Simulation summary

With DFT (PBEsol), we obtain for CaAuCuSi2 (space group I-4m2) (on the lattice of CaNiCuSi2) a calculated band-gap energy of 0.00 eV.
With hybrid DFT (HSE06), we obtain for Al5P4Sb (space group I-4) (-4.5% biaxial strain in the (001) plane, other dimensions held) a calculated minimum vertical band gap of 1.947 eV.
With r2SCAN+D3(BJ)-ATM, we obtain for Sb2O5 (space group Fdd2) (+1% biaxial strain in the (001) plane) a calculated minimum vertical band gap of 1.712 eV.
With PBEsol+D3(BJ), we obtain for MgGa2S2Te2 (space group C2) an E_form of -0.67 eV/atom.
Calculations on BaPbSe2 (space group P63/mmc) with MACE-MPA-0 (machine-learned potential) yield a lowest Γ-point phonon frequency excluding acoustic modes (imaginary reported as negative) of 28.14 1/cm.
Calculations on SrCO3 (space group R3m) (-2.25% biaxial strain in the (11-20) plane, other dimensions held) with hybrid DFT (HSE06) yield a mean NN distance of 1.528 Å, a shortest Sr nearest-neighbour distance of 2.516 Å and a maximum distance from Sr to its first-shell neighbors of 2.720 Å.
With PET-OMAD-S (machine-learned potential), we obtain for PtCu3 (space group Pm-3m) (+3% uniaxial strain along [110]) a lowest Γ-point phonon frequency excluding acoustic modes (imaginary reported as negative) of 124.3 1/cm.
Calculations on InAlGe2 (space group P4/mmm) with hybrid DFT (HSE06) (remark: doubtful: it relaxed to a cell whose proportions differ from the given one's by over 8%) yield a single-crystal elastic constant C11 of -16.27 GPa, a single-crystal elastic constant C12 of 86.12 GPa, a single-crystal elastic constant C13 of 33.88 GPa, a single-crystal elastic constant C33 of 73.39 GPa and a single-crystal elastic constant C44 of 14.48 GPa.
With vdW-DF2, we obtain for HfSnSe4 (space group P-1) a near-Fermi-level density of states (DOS, window half-width ≈ 0.4 eV) of 0.470 states/eV per atom.
Calculations on InGa2AlAs4 (space group Pmm2) (+0.8% biaxial strain in the (100) plane) with SOGGA (remark: without LO-TO splitting) yield a top zone-centre optical mode of 364 1/cm.
Calculations on GaClBr2 (space group P1) with DD-RSH-CAM+SOC yield a calculated minimum vertical band gap of 5.163 eV.
Calculations on ScZr2HgN (space group P4/mmm) with PET-OMat-S (machine-learned potential) yield a lowest Γ-point phonon frequency excluding acoustic modes (imaginary reported as negative) of 102.7 1/cm.
Calculations on BeMg3Te2S2 (space group Cm) with DFT (r2SCAN) (remark: doubtful) yield an electron effective mass of 0.51 m₀.
Calculations on ZrTe (space group P-6m2) (+1.5% uniaxial strain along [11-20]) with DFT (PBEsol) yield a near-Fermi-level density of states (DOS, window half-width ≈ 0.2 eV) of 0.154 states/eV per atom, a mean carrier speed at the Fermi energy of 2.666 10⁵ m/s, an elastic strain energy of 1.543 meV atom⁻¹ and a uniaxial stress (tension positive) of 1.376 GPa.
Calculations on Pb2CuO4 (space group I4/mmm) with optB86b-vdW yield a near-Fermi-level density of states (DOS, window half-width ≈ 0.2 eV) of 0.412 states/eV per atom.
With DFT (r2SCAN), we obtain for KNa2H3F6 (space group C2/m) an electron effective mass of 0.63 m₀.